Simulation summary

gas-phase reaction GaEtCl2 → GaCl2 + Et by PBE0-D3(BJ) => r(Ga-C), leaving ligand, reactant geometry 1.943 Å, total Wiberg-Mayer bond index to the leaving ligand 0.88, relaxed force constant of the cleaved bond, before cleavage 237 N/m, Bader charge of the leaving ligand in the reactant -0.27 e, bond snapping energy (electronic, unrelaxed fragments) 330 kJ mol⁻¹